{"formula": "Zn2TlCsSb2", "sg": "P-3m1", "case": "neutral zinc vacancy defect, vs. pure elements, 24 atoms/cell", "xc": "GGA-PBEsol", "formation energy E_f [eV]": 1.2}